Calculated properties

Formula & Symmetry & Functional & Result \\
\hline
Fe2O(PO4) & I4_1md & r2SCAN+U & maximum altermagnetic spin splitting 0.56 eV; average altermagnetic (AM) splitting of opposite-spin bands 0.204 eV; stabilization energy of the best altermagnetic state over the best non-altermagnetic state 25.8 meV per magnetic atom \\
calcium ferrite & Fd-3m & r2SCAN+U+rVV10 & magnetic moment 0.00 μ_B/atom \\